* orthorhombic AlLuCaSi2 [Pnma]: r²SCAN density 4.96 g/cm³, energy above competing phases 42 meV/atom, cohesive energy 4.45 eV/atom, states at Fermi level 0.23 per eV per atom
* emplectite CuBiS2: r2SCAN+rVV10 density 6.48 g/cm³, energy above competing phases -3 meV/atom, cohesive energy 3.58 eV/atom [expt.: density 6.38 g/cm³ (emplectite, 298 K, specific gravity)]
* hexagonal VYGe3 [P6_3/mmc]: r²SCAN density 6.42 g/cm³, energy above competing phases 31 meV/atom, cohesive energy 4.60 eV/atom, states at Fermi level 0.16 per eV per atom
* monoclinic TaO2 [C2/m]: r2SCAN+rVV10 density 10.36 g/cm³, energy above competing phases 26 meV/atom, cohesive energy 7.59 eV/atom [expt.: TaO2 (phase not stated): density 10 g/cm³ (tetragonal)]
* tetragonal PrRbSe4 [I4/mcm]: r2SCAN+rVV10 density 5.11 g/cm³, energy above competing phases -9 meV/atom
* tetragonal Au2MgO4 [I4_1]: r²SCAN density 9.61 g/cm³, energy above competing phases -19 meV/atom, cohesive energy 3.82 eV/atom
* monoclinic HfCu2Se3 [C2/m]: r2SCAN+rVV10 density 7.35 g/cm³, energy above competing phases -1 meV/atom, cohesive energy 4.69 eV/atom
* monoclinic Ag2SiO3 [P2_1/c]: r²SCAN density 6.01 g/cm³, energy above competing phases 34 meV/atom, cohesive energy 4.71 eV/atom [expt.: Ag2SiO3 (orthorhombic, P212121): density 6070 kg/m³]
* rhombohedral Au3K2RbP2 [R-3m]: r2SCAN+rVV10 density 6.42 g/cm³, energy above competing phases -13 meV/atom, cohesive energy 3.21 eV/atom
* orthorhombic Ru5Zn2Te12 [Pmn2_1]: r2SCAN+rVV10 density 7.95 g/cm³, energy above competing phases 46 meV/atom, cohesive energy 3.91 eV/atom
* monoclinic Sc2LaBaTlSe2S4 [Cc]: r²SCAN density 5.02 g/cm³, energy above competing phases 63 meV/atom, cohesive energy 5.01 eV/atom
* orthorhombic Mg3Te2I2 [Pmn2_1]: r2SCAN+rVV10 density 3.86 g/cm³, energy above competing phases 120 meV/atom, cohesive energy 2.90 eV/atom
* tetragonal Zn4Sb2Te3 [P-4m2]: r2SCAN+rVV10 density 5.50 g/cm³, energy above competing phases 45 meV/atom, cohesive energy 2.53 eV/atom
* Pb2HfSnO6 [R3]: r2SCAN+rVV10 density 8.16 g/cm³, energy above competing phases 83 meV/atom, cohesive energy 5.53 eV/atom
* orthorhombic Au2BeSiS4 [I222]: r²SCAN density 5.56 g/cm³, energy above competing phases 49 meV/atom, cohesive energy 3.97 eV/atom
* Tl2GaTi(AsO4)3 [P213]: r²SCAN density 5.94 g/cm³, energy above competing phases 12 meV/atom, cohesive energy 4.54 eV/atom